First-principles data

r²SCAN gives an O atom (bonded to 4 In; 3.04 Å from the defect) at an O vacancy holding two H (charge +2; as one H on metal and a hydroxyl; the missing O was bonded to 3 In; nearest metals In at 2.1 Å, In at 2.1 Å, In at 2.3 Å, In at 3.4 Å and In at 3.6 Å) in amorphous oxide of In and Zn in the atomic ratio 5:1 (remark: such values missed their lab check; a learned potential made the glass; includes a lasting rearrangement of the glass) a ¹⁷O QCC (C_Q) of -1.39 MHz and a η (EFG) of 0.31. HSE06 on r2SCAN geometries predicts that an O atom (bonded to 1 In, 1 Ga and 1 Zn; 3.42 Å from the defect) at an O vacancy holding one H (charge +1; as H on metal; the missing O was bonded to 2 Ga and 1 Zn; nearest metals Ga at 1.8 Å, Ga at 1.9 Å, Zn at 2.6 Å, Zn at 3.0 Å and Zn at 3.2 Å) in a-InGaZnO4 (low density, 5.24 g/cc) (remark: such values missed their lab check; a learned potential made the glass) has a ¹⁷O QCC (C_Q) of 5.54 MHz. HSE06 on r2SCAN geometries predicts that an O atom (bonded to 4 In at 2.18 to 2.31 Å) in amorphous oxide with a metal composition of In:Ga:Zn = 4:2:3 (quenched sample no. 3, free of defects) (remark: such values missed their lab check; a learned potential made the glass) has a ¹⁷O QCC (C_Q) of -2.40 MHz. r²SCAN predicts that an O atom (bonded to 3 In and 1 Zn; 3.87 Å from the defect) at interstitial H (charge -1; as H on metal; nearest metals In at 1.8 Å, Ga at 2.4 Å, Zn at 2.6 Å, Zn at 2.7 Å and Ga at 3.3 Å) in amorphous oxide with a metal composition of In:Ga:Zn = 1:1:4 (remark: such values missed their lab check; a learned potential made the glass; usually not the lowest form at this charge) has a ¹⁷O QCC (C_Q) of 2.25 MHz and a η (EFG) of 0.81.